First-principles data

Formula & Space group & Case & Method & Formation energy E$_{f}$ [eV] \\
\hline
Mg1 O4 Zn3 & P$\bar{4}$3m, cubic & neutral Cu$_{i}$ defect, 32 atoms per supercell, pure elements as reference & PET-OMat-S (machine-learned potential) & 3.16 \\